Computed values

Q: What does r2SCAN give for an oxygen substitutional on nitrogen complexed with a germanium substitutional on aluminum in wurtzite aluminum nitride (space group P6<sub>3</sub>mc) (q = -2, point group Cs)?
A: The average distance between the defect O and its 3 neighbouring Al atoms in a supercell of 72 lattice sites sampled at a single k-point is 1.804 angstrom and the total spin magnetic moment is 0 μ_B.